Task: estimate the GGA-PBEsol result for A15 Mo₃Si in Pm3̄n.
Answer: Poisson's ratio (Voigt–Reuss–Hill average) 0.278, longitudinal wave velocity of the polycrystalline aggregate 7.055 km/s, polycrystalline shear wave velocity 3.910 km/s and elastic Debye temperature θD 533.4 K
When it is measured, the Debye temperature is 450 K.

Task: estimate the LDA result for WVO4 in Cmmm.
Answer: electronic DOS g(EF) 0.654 states/eV per atom, spin polarisation in the vicinity of the Fermi level 11.80 % and largest on-site spin moment 1.054 Bohr magnetons

Task: estimate the GGA-PBEsol result for Ge₅Sn in I4̄m2 (uniaxially strained by +1.5% along [001], zero transverse strain).
Answer: DOS within ~0.2 eV of EF 0.053 states/eV per atom, elastic strain energy 1.605 meV/atom and uniaxial stress (tension positive) 1.474 GPa

Task: estimate the MACE-MPA-0 (machine-learned potential) result for C15 ZrV₂ in Fd3̄m (-1.2% biaxial strain parallel to (001)) (remark: without LO-TO splitting).
Answer: highest phonon wavenumber at q = 0 (without LO–TO splitting) 147 cm^-1

Task: estimate the PW91 result for In₂GaP₂Sb in I4mm (remark: doubtful: it includes the strain energy of another functional's geometry).
Answer: formation enthalpy 0.10 eV/atom

Q: What does GGA-PBEsol give for K2TaBiO6 in Fm-3m (remark: doubtful)?
A: The average electronic part of the relative permittivity is 5.921 and the static refractive index n(0) averaged over directions is 2.433.

Task: estimate the AM05 result for CoCu in P6₃/mmc (+1% biaxial strain parallel to (0001)).
Answer: DOS within ~0.2 eV of EF 1.033 states/eV per atom, mean carrier speed at the Fermi energy 3.057 10⁵ m/s, spin polarisation in the vicinity of the Fermi level -66.52 % and largest on-site spin moment 1.530 Bohr magnetons

Q: What does PET-OMAD-S (machine-learned potential) give for SrAlSiH in P3m1?
A: The modulus of rigidity (Hill average) is 40.45 GPa, the isotropic Young's modulus in the Voigt–Reuss–Hill (VRH) scheme is 96.40 GPa, the c11 is 137.6 GPa, the c12 is 41.11 GPa, the c13 is 24.47 GPa and the c33 is 59.20 GPa.

Q: What does PET-OMAD-S (machine-learned potential) give for ordered W₀.₃₇₅Mo₀.₆₂₅N in P6̄m2 (remark: without LO-TO splitting)?
A: The highest phonon wavenumber at q = 0 (without LO–TO splitting) is 619 cm^-1.

Task: estimate the GGA-PBE result for PrNiIn₄ in Cmcm.
Answer: length of lattice vector a 4.496 angstrom, unit-cell parameter b 16.94 angstrom and lattice constant c 7.290 angstrom

Q: What does r²SCAN+rVV10 give for Cs₂PtC₂ in P3̄m1?
A: The formation enthalpy is -0.20 eV/atom.

Q: What does PET-MAD-S 1.6+D3(BJ) (machine-learned potential) give for TiSiC₂ in R3m (+1% biaxial strain parallel to (0001))?
A: The atomic volume is 11.7 Å³ per atom.

Task: estimate the GGA-PBE result for Ag3Cu3Sn2 in Pm (+2% uniaxial strain along [001]).
Answer: DOS within ~0.2 eV of EF 0.260 states/eV per atom, elastic strain energy 0.855 meV/atom and uniaxial stress (tension positive) 0.755 GPa

Task: estimate the r²SCAN result for TiCr₃O₆ in R3 (remark: doubtful).
Answer: atomic volume 9.9 Å³ per atom

Q: What does PET-MAD-S 1.6 (machine-learned potential) give for VW7N8 in P3m1 (-0.75% uniaxial strain along [0001])?
A: The elastic strain energy is 0.952 meV/atom and the uniaxial stress (tension positive) is -3.886 GPa.

Q: What does GGA-PBEsol give for SnSi₂C₃ in Cm?
A: The ρ is 3.755 g/cm³, the mean nearest-neighbor separation is 1.772 angstrom, the length of lattice vector a is 21.06 angstrom, the unit-cell parameter b is 2.639 angstrom, the lattice constant c is 6.927 angstrom and the β (conventional cell) is 104.3 deg.

Q: What does GGA-PBEsol give for In3O4Cl in P4/mmm?
A: The formation enthalpy is -1.26 eV/atom.

Task: estimate the HSE06 result for a sheet of CaH2O2.
Answer: ionisation energy 6.09 eV

Task: estimate the PET-MAD-S 1.6 (machine-learned potential) result for YAgMg in P6̄2m.
Answer: K0 50 GPa

Q: What does r²SCAN give for CoPt₂NiSi₂ in R3m (under 6 GPa)?
A: The volumetric strain is -2.871 %.

Q: What does MACE-MPA-0 (machine-learned potential) give for NiAl₇ in C2/m?
A: The K0 is 94 GPa.

Task: estimate the MACE-MPA-0 (machine-learned potential) result for YGaO₃ in R32.
Answer: minimum optical phonon frequency ω_min at the Γ point (imaginary modes negative) 120.6 cm^-1

Task: estimate the GGA-PBE result for MgPb₂S₂Se in Imm2 (ε_biax = +1.5% in the (100) plane, all other strains zero) (remark: doubtful).
Answer: hole effective mass mh* harmonically averaged over directions 0.349 m_0

Task: estimate the PET-OMat-S (machine-learned potential) result for TaTiSi₂ in Pmmm.
Answer: minimum optical phonon frequency ω_min at the Γ point (imaginary modes negative) -58.52 cm^-1